Simulation summary

Formula & Symmetry & System & Functional & Electron work function [eV] \\
\hline
Y2Si & I4/mmm & (110) surface & r2SCAN & 2.43 \\